First-principles data

Within HSE06 on r²SCAN geometries, an In atom (neighbours O at 2.03, 2.10, 2.12, 2.17 and 2.24 Å; nearest metal Ga at 2.96 Å; 4.79 Å from the defect) at an O vacancy (charge +1; the missing O was bonded to 1 In, 1 Ga and 2 Zn; nearest metals Ga at 1.8 Å, Zn at 2.1 Å, Zn at 2.1 Å, In at 2.7 Å and In at 3.2 Å) in amorphous-phase InGaZnO₄ (remark: not checked against measurements; a learned potential made the glass; this method's Ga and In couplings were 30 to 70% too small in two measured radicals; the isotropic part lacks core polarization; this form is never the stable one in HSE06) is found to have an isotropic ¹¹⁵In hyperfine coupling of 48.2 MHz, a principal ¹¹⁵In hyperfine value (smallest in size) of 46.6 MHz, a principal ¹¹⁵In hyperfine value (middle in size) of 46.7 MHz and a principal ¹¹⁵In hyperfine value (largest in size) of 51.3 MHz.